Calculated properties

Crystal; Symmetry; Theory; Remark; Result; measured
Ga2S3; #15; HSE06; -; "calculated least direct gap 3.28 eV; calculated band gap with spin-orbit coupling 3.28 eV"; Ga2S3 (Cc): band gap = 3.2 eV, band gap = 3.4 eV
TiS2; #166; HSE06+D3; -; "calculated least direct gap 1.07 eV; density 3.14 g/cm³; energy above competing phases 45 meV/atom"; TiS2 (P-3m1): density = 3.22 g/cm³ (approximate)
Zn3Ga2Se6; R3; HSE06; -; "calculated least direct gap 2.23 eV; calculated band gap with spin-orbit coupling 2.13 eV"; -
BaCuP; P63/mmc; HSE06; -; "calculated least direct gap 0.94 eV; density 5.45 g/cm³; energy above competing phases -86 meV/atom"; -
Ba3MnNb2O9; #164; r²SCAN+U; -; "calculated least direct gap 2.14 eV; calculated band gap with spin-orbit coupling 2.02 eV"; -
AgZn2O(BO3); #14; HSE06; -; "calculated least direct gap 2.69 eV; calculated band gap with spin-orbit coupling 2.62 eV; density 4.63 g/cm³; energy above competing phases 56 meV/atom"; -
Mg8Sn8Sb15F; #5; HSEsol; -; "calculated least direct gap 0.79 eV; density 4.80 g/cm³; energy above competing phases 78 meV/atom"; -
arsenopyrite-type RuAsS; -; HSE06; -; calculated least direct gap 1.96 eV; -
Ag6GeO4(SeO4); #141; HSE06; -; "calculated least direct gap 0.72 eV; calculated band gap with spin-orbit coupling 0.72 eV"; -
MgZnSi2As4; #82; r²SCANh; -; "calculated least direct gap 1.93 eV; calculated band gap with spin-orbit coupling 1.87 eV; density 4.14 g/cm³; energy above competing phases 13 meV/atom"; -
MgB2O4; #15; HSE06; -; calculated least direct gap 9.00 eV; -
Er2TeSe2; #71; HSE06; 4f levels left out; "calculated least direct gap 2.59 eV; calculated band gap with spin-orbit coupling 1.85 eV"; -
CaI2; #164; HSE06+D3; -; "calculated least direct gap 5.24 eV; calculated band gap with spin-orbit coupling 4.06 eV; density 4.27 g/cm³; energy above competing phases -694 meV/atom"; band gap = 6.0 eV, density = 4 g/cm³ (hexagonal)
KZn4P3; P4/mmm; HSE06; -; calculated least direct gap 1.07 eV; -
YSc3O6; #11; HSE06; -; calculated least direct gap 4.27 eV; -
CsICl2; #166; HSE06; -; "calculated least direct gap 3.59 eV; calculated band gap with spin-orbit coupling 3.18 eV"; -